Calculated properties

GGA-PBEsol predicts that Mn2RhB2 (space group Cmmm) (+3% shear strain between [010] and [001]) has a lowest optical phonon at the zone centre (negative if imaginary) of 135.3 cm⁻¹. PBEsol+DMFT gives L12 Mn3Ge (space group Pm-3m) (biaxially strained by -2% in the (001) plane) a theoretical band gap of 0.00 eV. Experimentally, unstrained Mn3Ge (phase not stated) has a band gap of 0 eV (a metal, no gap). GGA-PBEsol gives LiAgBiAsO6 (space group R3) a shear modulus (Hill average) of 21.16 GPa, a Young's modulus (Hill average) of 56.53 GPa, a highest zone-centre vibration of the computed cell of 616.4 cm⁻¹ and a Poisson's ratio (Hill average) of 0.336. HISS predicts that ordered Si0.5Ge0.5 (space group R3m) has a theoretical band gap of 1.35 eV. As measured, Si0.5Ge0.5 (alloy, amorphous) has an optical gap of 1.43 eV (film, hydrogenated a-Si,Ge:H, about 50 at.% Ge, magnetron sputtered, Tauc plot). GGA-PBEsol predicts that KBaTa2O6 (space group Fm-3m) has a bulk modulus of 201 GPa. r²SCAN+SOC predicts that ordered HfTa0.5Nb1.5N3 (space group R32) has a density of states within about 0.4 eV of the Fermi level of 0.309 states/eV per atom. vdW-DF-cx predicts that VAu5 (space group P2/m) has a density of states within about 0.4 eV of the Fermi level of 0.694 states/eV per atom and a largest spin moment on one atom of 2.314 μB. r²SCAN gives ordered RhAsSe0.25S0.75 (space group Cm) a density of 7.131 g/cm³, a mean distance to the nearest neighbour of 2.368 Å, a lattice constant a of 9.566 Å, a lattice constant b of 7.367 Å, a lattice constant c of 7.531 Å and a β of the conventional cell of 128.9 °.